Calculated properties

When a Zn atom (bonded to 4 O; 3.01 Å from the defect) at interstitial H (charge -1; as H on metal; nearest metals Zn at 1.7 Å, In at 1.8 Å, Ga at 3.0 Å, Zn at 3.0 Å and Ga at 3.5 Å) in amorphous InGaZnO4 quenched at 270 K/ps is calculated with LAK on r2SCAN geometries (remark: such values missed their lab check; a learned potential made the glass; usually not the lowest form at this charge), the quadrupole coupling C_Q of ⁶⁷Zn is -28.6 MHz.